Calculated properties

hybrid DFT (HSE06) run on Al8SbAs7 in F-43m, interstitial O, an ordered alloy (remark: this charge state isn't settled) finished: distance from the O atom to its nearest neighbour, Al (charge +2) = 1.83 Å